1. Ge5SiN8 in R-3m, -2.4% biaxial strain in the (0001) plane, other dimensions held: PBEsol strain energy E_s 24.36 meV/atom, direction-averaged in-plane stress σ_ip (positive for tension) -17.70 GPa